Calculated properties

amorphous Si3N4 with 4.3 NH2 and 4.3 NH per nm², reaction Mo(CO)6 → MoC6O6(NH2)* (in which the surface's Si-N bond parts, with what it took from the surface in brackets) at a full inhibitor layer of octylphosphonic acid (bound by OctPO3H2 + NH2* → PC8H18O3* + NH3; 4.3 per nm²), less one molecule per cell,, 1.16 nm² cell
functional: rev-vdW-DF2//r2SCAN+rVV10
remark: not checked against measurements; from a constrained structure, not a true saddle; its edge-sharing tetrahedra may be unusually reactive; one patch of a glass that a learned potential made; the reference layer relaxed to a lower form; the slab has a lower form
transition-state energy (relative to the separated reactants): 4.02 eV
activation barrier (from the adsorbed state): 4.45 eV
shift of the transition-state energy by the inhibitor (inhibited less uninhibited surface, each at its best site): 2.98 eV

methylated amorphous SiO2 (a model of SiOCH), with 2.8 Si-CH3 and 1.4 OH per nm², reaction O-H* + Co(iPr-amd)2 → O-Co(iPr-amd)* + HiPr-amd (Co(iPr-amd)2 = bis(N,N'-diisopropylacetamidinato)cobalt) at a full inhibitor layer of (dimethylamino)trimethylsilane (bound by SiMe3(NMe2) + H* → SiC3H9* + C2H7N; 0.7 per nm²), 1.45 nm² cell
functional: optB88-vdW//r2SCAN+rVV10
remark: not checked against measurements; from a constrained structure, not a true saddle; one patch of a glass that a learned potential made; the slab may have a lower form
transition-state energy (relative to the separated reactants): -0.80 eV
activation barrier (from the adsorbed state): 0.42 eV
shift of the transition-state energy by the inhibitor (inhibited less uninhibited surface, each at its best site): 0.44 eV

TiN(100) (clean surface), reaction [C6H6N]* + Mo(MeCp)(CO)2(NO) → [C6H6N]Mo(MeCp)(CO)(NO)* + CO (Mo(MeCp)(CO)2(NO) = dicarbonyl(methylcyclopentadienyl)(nitrosyl)molybdenum) at a full inhibitor layer of aniline (bound by aniline → C6H6N* + ½ H2; 4.5 per nm²), 1.78 nm² of surface per supercell
functional: optB88-vdW//r2SCAN+rVV10
remark: not checked against measurements; from a constrained structure, not a true saddle
transition-state energy (relative to the separated reactants): 3.67 eV

amorphous HfO₂ surface bearing 6.7 OH groups per nm², reaction O-H* + HfCl4 → O-HfCl3* + HCl at a full inhibitor layer of benzotriazole (bound by benzotriazole + OH* → C6H4N3* + H2O; 4.2 per nm²), less one molecule per cell,, 1.19 nm² of surface per supercell
functional: rev-vdW-DF2//r2SCAN+rVV10
remark: not checked against measurements; an unconfirmed saddle; one patch of a glass that a learned potential made
transition-state energy (relative to the separated reactants): 0.24 eV
activation barrier (from the adsorbed state): 1.12 eV
shift of the transition-state energy by the inhibitor (inhibited less uninhibited surface, each at its best site): 1.55 eV

clean (111) facet of Cu, reaction HfCl4 → HfCl3* + Cl* at a full inhibitor layer of octylphosphonic acid (bound by OctPO3H2 → PC8H18O3* + ½ H2; 5.4 per nm²), less one molecule per cell,, 1.48 nm² of surface per supercell
functional: rev-vdW-DF2//r2SCAN+rVV10
remark: not checked against measurements; from a constrained structure, not a true saddle; the inhibitors move aside, over an unknown barrier; the reference layer relaxed to a lower form; the top may be a constrained point on the way into the layer
transition-state energy (relative to the separated reactants): 1.41 eV
shift of the transition-state energy by the inhibitor (inhibited less uninhibited surface, each at its best site): 2.05 eV

clean (101̄0) facet of Ru, reaction Ru(EtCp)2 → Ru(EtCp)* + EtCp* (Ru(EtCp)2 = bis(ethylcyclopentadienyl)ruthenium), 0.92 nm² of surface per supercell
functional: rev-vdW-DF2//r2SCAN+rVV10
remark: r2SCAN+rVV10 missed its lab check on barriers; a higher saddle may lie on the way; crowded by its periodic images; its electronic state is in doubt; r2SCAN+rVV10's magnetism here may be an artefact; the saddle may be that of another motion
transition-state energy (relative to the separated reactants): -2.75 eV

clean (110) facet of W, reaction [C8H17S]* + HfCl4 → Cl* + [C8H17S]HfCl3* at a full inhibitor layer of 1-octanethiol (bound by OctSH → C8H17S* + ½ H2; 6.1 per nm²), less one molecule per cell,, 1.48 nm² of surface per supercell
functional: r2SCAN+rVV10
remark: not checked against measurements; the top may be a constrained point on the way into the layer
transition-state energy (relative to the separated reactants): 1.11 eV

amorphous InGaZnO₄ surface bearing 6.9 OH groups per nm², reaction O-H* + Ru(tmm)(CO)3 → O-Ru(CO)3(tmm·H)* (Ru(tmm)(CO)3 = tricarbonyl(trimethylenemethane)ruthenium) at a full inhibitor layer of aniline (bound by aniline + OH* → C6H6N* + H2O; 4.3 per nm²), less one molecule per cell,, 1.16 nm² of surface per supercell
functional: r2SCAN+rVV10
remark: not checked against measurements; one patch of a glass that a learned potential made; the slab has a lower form
transition-state energy (relative to the separated reactants): 1.39 eV
activation barrier (from the adsorbed state): 2.09 eV
shift of the transition-state energy by the inhibitor (inhibited less uninhibited surface, each at its best site): 1.10 eV

Cl-passivated Si(100)-2×1 with each dimer atom bonded to one Cl, reaction Cl* + HfCp(NMe2)3 → NMe2* + Hf(C5H5)Cl(NMe2)2 (HfCp(NMe2)3 = (cyclopentadienyl)tris(dimethylamido)hafnium), 1.18 nm² of surface per supercell
functional: r2SCAN+rVV10
remark: this method missed its lab check on barriers; a lower path may exist
transition-state energy (relative to the separated reactants): 0.67 eV

pristine amorphous Al₂O₃, reaction [C6H6N]* + HfCl4 → Cl* + [C6H6N]HfCl3 at a full inhibitor layer of aniline (bound by aniline → C6H6N* + H*; 2.7 per nm²), 1.11 nm² of surface per supercell
functional: HSE06-D3(BJ)//r2SCAN+rVV10
remark: not checked against measurements; from a constrained structure, not a true saddle; one patch of a glass that a learned potential made; the products lie above the transition state
transition-state energy (relative to the separated reactants): -0.72 eV

(2×1) oxygen-covered Mo(110) surface (½ ML in threefold sites), reaction MoO2Cl2 → MoO2Cl* + Cl* at a full inhibitor layer of aniline (bound by aniline → C6H6N* + ½ H2; 3.9 per nm²), 1.82 nm² of surface per supercell
functional: rev-vdW-DF2//r2SCAN+rVV10
remark: not checked against measurements; the inhibitors move aside, over an unknown barrier; the top may be a constrained point on the way into the layer
transition-state energy (relative to the separated reactants): 0.36 eV
shift of the transition-state energy by the inhibitor (inhibited less uninhibited surface, each at its best site): 2.06 eV